formula	system	theory	remark	lowest-formation-energy charge state across the whole amorphous InGaZnO4 band gap [e]
silicon substituting for gallium near the interface of amorphous SiO2 on amorphous InGaZnO4	z = 1.8 Å into a-InGaZnO4 (z = 0 at interface 2), bonding neighbors: 5 O	DFT (r2SCAN)	one site in one model; shallow levels aren't counted	1